Computed values

HSE06 hybrid DFT predicts that a slab cut parallel to the (001) plane of Nb2VC2 (slab thickness of about 11 Å, indexed in the ordered cell, V atoms nearest the surface replaced with Cr) has a theoretical electronic band gap of 0.00 eV.

OFR2 gives a slab cut parallel to the (110) plane of Zr3RhN (film thickness ~9 Å, plane indexed on the ordered lattice) a work function of 3.27 eV.

MACE-MPA-0 (machine-learned potential) predicts that In2Ga2PSb3 [Amm2] has a bulk modulus K of 47 GPa.

PET-MAD-S 1.6 (machine-learned potential) gives TaNbMo2(110) surface [P4/mmm] (6.8 Å thick film) a surface formation energy of 2.80 J/m2.

r2SCAN meta-GGA gives the neutral Al(Fe) defect (next to 6 Fe) in Nb3Fe7CoAl [P3m1] (36-atom host supercell) (remark: not the ground state) a density of states within about 0.4 eV of the Fermi energy of 0.761 states/eV per atom, a spin polarization around the Fermi energy of 18.98 %, a cell spin magnetic moment of 46.01 μ_B and a largest on-site spin moment of 2.544 μ_B.

r2SCAN meta-GGA gives the Rh(Ir) defect in Rb3IrO4 [I4/mmm] (1 of 4 replaced) a cell spin magnetic moment of 8 μ_B and a largest on-site spin moment of 0.993 μ_B.

r2SCAN meta-GGA gives HfZr2Ni3Ga3 [Amm2] a heat of formation of -0.69 eV/atom.

HSE06 hybrid DFT gives the Sb(Ge) defect in Au3Cu2Ge [P4/mmm] (1 of 4 replaced) (remark: doubtful) a substitutional energy of -0.02 eV.